First-principles data

Within transition-state theory on ωB97M-V//r²SCAN+rVV10, the reaction O-H* + Ru(EtCp)(NC4H4) → O-Ru(NC4H4)* + EtCpH (Ru(EtCp)(NC4H4) = (ethylcyclopentadienyl)(pyrrolyl)ruthenium) on SiOCH, modeled as methylated amorphous SiO2 with 2.8 Si-CH3 and 1.4 OH per nm² (supercell area 1.45 nm², p_gas = 10 Pa) (remark: r2SCAN+rVV10 missed its lab check on sticking probabilities; a lower path may exist; one patch of a glass that a learned potential made; the slab may have a lower form; with estimated vibrations) is found to have a lg(k/s⁻¹) for the reaction starting from the adsorbed state, 250 °C of -12.5.